Computed values

| Crystal | Space group | System | Method | Result | measured |
|---|---|---|---|---|---|
| SrRu2Te5 | P21/c | - | r²SCAN+rVV10 | crystal density 7.18 g/cm^3; energy relative to competing phases 133 meV/atom; cohesive energy per atom 4.17 eV/atom | - |
| MnV4O5 | C2/m | - | r²SCAN+U | crystal density 5.52 g/cm^3; energy relative to competing phases 30 meV/atom | - |
| Ge3SiTe5 | Cm | - | r²SCAN+rVV10 | crystal density 5.38 g/cm^3; energy relative to competing phases 103 meV/atom; cohesive energy per atom 3.25 eV/atom; total DOS at the Fermi energy 0.05 per eV per atom | - |
| Ni4AlPSe4 | P63mc | - | r²SCAN+rVV10 | crystal density 5.84 g/cm^3; energy relative to competing phases 29 meV/atom; cohesive energy per atom 4.32 eV/atom | - |
| YInN2 | P-3m1 | - | r2SCAN | crystal density 6.92 g/cm^3; energy relative to competing phases 308 meV/atom; cohesive energy per atom 4.75 eV/atom | - |
| FeInGaAlO6 | P3m1 | - | r²SCAN+U | crystal density 5.65 g/cm^3; energy relative to competing phases 83 meV/atom | - |
| LiYZr2N4 | R-3m | - | r²SCAN+rVV10 | crystal density 5.59 g/cm^3; energy relative to competing phases 45 meV/atom; cohesive energy per atom 6.42 eV/atom | - |
| Mg3B6C8 | C2221 | - | r2SCAN | crystal density 2.43 g/cm^3; energy relative to competing phases 28 meV/atom; cohesive energy per atom 6.24 eV/atom | - |
| Sr5P2O2 | Ima2 | - | r²SCAN+rVV10 | crystal density 3.82 g/cm^3; energy relative to competing phases 47 meV/atom; cohesive energy per atom 4.54 eV/atom | - |
| Cr3BO6 | Pnma | - | r²SCAN+U | crystal density 4.74 g/cm^3; energy relative to competing phases 21 meV/atom | - |
| U4Co4AlGe | P-4 | - | r2SCAN | crystal density 12.24 g/cm^3; energy relative to competing phases 97 meV/atom; cohesive energy per atom 5.01 eV/atom; total DOS at the Fermi energy 0.77 per eV per atom | - |
| Ba3Gd4O9 | R32 | - | r2SCAN | crystal density 6.94 g/cm^3; energy relative to competing phases 33 meV/atom; cohesive energy per atom 6.34 eV/atom | - |
| Sc2HfN | P63/mmc | - | r2SCAN | crystal density 6.62 g/cm^3; energy relative to competing phases 86 meV/atom; cohesive energy per atom 5.82 eV/atom; total DOS at the Fermi energy 0.59 per eV per atom | - |
| CaAlGe3 | P-3m1 | - | r2SCAN | crystal density 4.19 g/cm^3; energy relative to competing phases 13 meV/atom; cohesive energy per atom 3.86 eV/atom; total DOS at the Fermi energy 0.05 per eV per atom | - |
| ZnGe2P2 | P2 | - | r²SCAN+rVV10 | crystal density 4.46 g/cm^3; energy relative to competing phases 16 meV/atom; cohesive energy per atom 3.59 eV/atom | - |
| CsRb2TlAt4 | R-3m | - | r²SCAN+rVV10 | crystal density 5.40 g/cm^3; energy relative to competing phases 23 meV/atom | - |
| In2RuMoSe6 | P1 | - | r²SCAN+rVV10 | crystal density 6.14 g/cm^3; energy relative to competing phases 67 meV/atom | - |
| BeB2O4 | I-4 | - | r2SCAN | crystal density 3.25 g/cm^3; energy relative to competing phases 62 meV/atom; cohesive energy per atom 6.58 eV/atom | - |
| GeRu2O5 | P21 | - | r2SCAN | crystal density 7.12 g/cm^3; energy relative to competing phases 86 meV/atom; cohesive energy per atom 5.10 eV/atom; total DOS at the Fermi energy 0.14 per eV per atom | - |
| MoGe3P5 | P-1 | - | r²SCAN+rVV10 | crystal density 4.77 g/cm^3; energy relative to competing phases 114 meV/atom; cohesive energy per atom 4.11 eV/atom; total DOS at the Fermi energy 0.19 per eV per atom | - |
| titanium difluoride | P42/mnm | - | r2SCAN | crystal density 3.63 g/cm^3; energy relative to competing phases 125 meV/atom; cohesive energy per atom 5.29 eV/atom | TiF2 (phase not stated): density 3.7 g/cm³ |
| rhodium vanadate | I41md | - | r2SCAN | crystal density 5.96 g/cm^3; energy relative to competing phases 24 meV/atom; cohesive energy per atom 5.41 eV/atom | - |
| FeInO3 | Pna21 | - | r2SCAN | crystal density 5.99 g/cm^3 | - |
| Fe2RuPd | Fm-3m | - | r2SCAN | crystal density 9.85 g/cm^3; energy relative to competing phases 37 meV/atom; cohesive energy per atom 4.96 eV/atom; total DOS at the Fermi energy 0.41 per eV per atom | - |
| ReMnGe2 | P21 | - | r2SCAN | crystal density 10.94 g/cm^3; energy relative to competing phases 46 meV/atom; cohesive energy per atom 4.66 eV/atom; total DOS at the Fermi energy 0.38 per eV per atom | - |
| BaSrRuNbO6 | F-43m | - | r2SCAN | crystal density 6.60 g/cm^3; energy relative to competing phases 20 meV/atom; cohesive energy per atom 6.04 eV/atom; total DOS at the Fermi energy 0.33 per eV per atom | - |
| W3C2 | Amm2 | - | r2SCAN | crystal density 16.52 g/cm^3; energy relative to competing phases 60 meV/atom; cohesive energy per atom 7.91 eV/atom; total DOS at the Fermi energy 0.21 per eV per atom | - |
| SrCaLu2O5 | Cmc21 | - | r2SCAN | crystal density 7.22 g/cm^3; cohesive energy per atom 6.47 eV/atom | - |
| ordered Sn0.7Ge0.3 | C2 | - | r2SCAN | crystal density 5.57 g/cm^3; energy relative to competing phases 30 meV/atom; cohesive energy per atom 3.42 eV/atom; total DOS at the Fermi energy 0.01 per eV per atom | - |
| CuMgNiCoSe4 | P21/m | - | r²SCAN+rVV10 | crystal density 5.70 g/cm^3; energy relative to competing phases 190 meV/atom; cohesive energy per atom 3.76 eV/atom; total DOS at the Fermi energy 0.40 per eV per atom | - |
| Hf2WO7 | P21/c | - | r²SCAN+rVV10 | crystal density 9.21 g/cm^3; energy relative to competing phases 23 meV/atom; cohesive energy per atom 7.40 eV/atom | - |
| GeIr2O6 | P4222 | spin polarisation off | r2SCAN | crystal density 8.91 g/cm^3; cohesive energy per atom 4.90 eV/atom; total DOS at the Fermi energy 0.411 per eV per atom | - |